Ca3RhBi3 [P2_1/m, No. 11]; DFT-r2SCAN; theoretical density: 6.65 g/cm^3; signed distance to the hull of all other phases (positive above): 48 meV atom⁻¹; cohesive energy: 3.43 eV per atom; electronic density of states at the Fermi level N(E_F): 0.39 per eV per atom
Ta8Mn7In5 [P4/mmm]; DFT-r2SCAN; theoretical density: 11.74 g/cm^3; signed distance to the hull of all other phases (positive above): 44 meV atom⁻¹; cohesive energy: 4.96 eV per atom; electronic density of states at the Fermi level N(E_F): 0.33 per eV per atom
Co2Ga3 [P-3m1, No. 164], (02-21) surface; DFT-r2SCAN; γ_surf: 1.49 J/m²
Ga3Ge2 [I4/mmm]; DFT-r2SCAN; total magnetic moment per atom: 0.00 μ_B/atom
Ba2GeTe2Se2 [P21/m], gap: G0W0, wavelength: 480, thickness: 500; r2SCAN with independent particles and G0W0's gap, at long wavelengths; index of refraction n(λ → ∞) at the independent-particle level: 2.45; IPA birefringence Δn(0) in the static limit: 0.163
NbCO4 [Cmm2, No. 35]; r2SCAN+rVV10; calculated energy gap: 1.57 eV
Cu2CdSiTe2Se2 [Fmm2, No. 42], (113) surface; DFT-r2SCAN; γ_surf: 0.37 J/m²
IrTaNbO7 [Cm]; r2SCAN+rVV10; E_form: -2.26 eV per atom
Cu3VS3 [Imm2]; r2SCAN+rVV10; maximum magnetic moment on an individual atom: 1.65 Bohr magnetons; μ_0M: 0.20 T; absolute DOS spin polarization at E_F: 100 %; magnetic energy difference ΔE = E_other − E_FM (lowest-energy other order): 11 meV per magnetic atom
BiNbO4 [P21/c]; r2SCAN+rVV10; E_form: -2.34 eV per atom
Li5Fe3Zr2Ti2O15 [C2/c, No. 15]; DFT-r2SCAN; volume: 10.5 Å3/atom
K4HgP2 [R-3m, No. 166]; r2SCAN+rVV10; modulus of elasticity in shear: 9 GPa; tensile modulus: 24 GPa
Li3CaTeI3 [Pm, No. 6]; DFT-HSE06; calculated energy gap: 4.26 eV
half-Heusler YPtBi; r2SCAN+rVV10; total magnetic moment per atom: 0.00 μ_B/atom
YTi2O5 [Cc, No. 9]; r2SCAN+U; total magnetic moment per atom: 0.00 μ_B/atom
ScIn2N3 [P3m1, No. 156]; DFT-r2SCAN; calculated minimum direct band gap: 0.25 eV
Sr2NiIrO6 [P2_1/c, No. 14], (011) surface; r2SCAN+U (remark: may be polar); γ_surf: 1.34 J/m²
Cu4Si3 [P21/m]; DFT-r2SCAN; E_form: 0.00 eV per atom
MgFe2Ni3Sb3 [I-4m2, No. 119]; DFT-r2SCAN; maximum magnetic moment on an individual atom: 3.30 Bohr magnetons; μ_0M: 0.00 T; absolute DOS spin polarization at E_F: 0.00 %; magnetic energy difference ΔE = E_other − E_FM (lowest-energy other order): -24 meV per magnetic atom
Ba3CdZnSc2As2O5 [I-4m2, No. 119]; DFT-r2SCAN; total magnetic moment per atom: 0.00 μ_B/atom
Si3BC3S [P-3m1]; DFT-HSE06; calculated minimum direct band gap: 3.33 eV
Na2IrSiO6 [P2_1/c, No. 14]; DFT-HSE06; calculated energy gap: 1.47 eV
Zn3Ge3N4 [P2_1, No. 4]; DFT-r2SCAN; E_form: -0.18 eV per atom
La4H7 [P-43m, No. 215]; DFT-r2SCAN (remark: the magnetic order is undecided); maximum magnetic moment on an individual atom: 0.03 Bohr magnetons; μ_0M: 0.04 T; absolute DOS spin polarization at E_F: 5 %